fluorinated m-ZrO₂(1̄11) with 18.0 F/nm², reaction Zr* + 4 F* + 4 Zn(C2H5)2(g) → Zr vacancy + Zr(C2H5)4(g) + 4 ZnF(C2H5)(g) at a top Zr atom (originally bonded to 6 F; already out on the surface, 6.4 Å from its lattice site), reconstructed surface, 1.33 nm² cell by rev-vdW-DF2//r2SCAN+rVV10 (remark: r2SCAN+rVV10 missed its lab check on which materials etch; the surface has many rebuilt forms, and lower ones may exist; the surface is metastable, as it has a lower form) -> total reaction energy per atom removed 7.03 eV